{"compound": "Mg4AuZn3(10-10)", "space_group": "R-3m, rhombohedral", "system": "film thickness 6.6 Å", "method": "r²SCAN", "mean density of states in a window of roughly ±0.2 eV centred on E_F [states/eV per atom]": 0.386}
{"compound": "MgAgSe2O6", "space_group": "C2/m, monoclinic", "system": "neutral interstitial oxygen, 30-site supercell, all Δμ = 0 relative to the elemental phases", "method": "r²SCAN", "energy of formation [eV]": -0.53}